crystal  space group  case  theory  remark  result
KCN5O2  Cc  -1% biaxial strain in the (001) plane  HSE06  doubtful  mh* (harmonic average over directions) 2.941 mₑ
ordered In0.4Al0.6P  R3m  -  r2SCAN  -  mh* (harmonic average over directions) 0.342 mₑ
Sr2LaTaO6  C2/m  -3% biaxial strain in the (001) plane  PBEsol  -  mh* (harmonic average over directions) 2.674 mₑ; strain energy 15.10 meV per atom; average in-plane stress (tensile positive) -5.310 GPa
C3H9ClSi  P21/m  -  r2SCAN+D3(BJ)  doubtful  mh* (harmonic average over directions) 2.037 mₑ
Cs2NaScCl6 double perovskite  Fm-3m  -1% biaxial strain in the (001) plane  HSE06  doubtful  mh* (harmonic average over directions) 1.723 mₑ
GdAgS2  R-3m  -  PBEsol  -  mh* (harmonic average over directions) 0.293 mₑ
Na3LuCl6  R3  -  HLE17  doubtful  mh* (harmonic average over directions) 6.709 mₑ
Hf4N2O5  I4cm  -  r2SCAN  -  mh* (harmonic average over directions) 1.746 mₑ
Sc2GaF9  P-3m1  ε_[0001] = -2.4%, uniaxial  LDA  doubtful  mh* (harmonic average over directions) 3.024 mₑ
SrBa4Se4S  Immm  -  PBEsol  -  mh* (harmonic average over directions) 0.449 mₑ
MgSb4O8  P-1  -  LDA  -  mh* (harmonic average over directions) 1.628 mₑ
Ge4RuP4  P1  -  WC  -  mh* (harmonic average over directions) 1.106 mₑ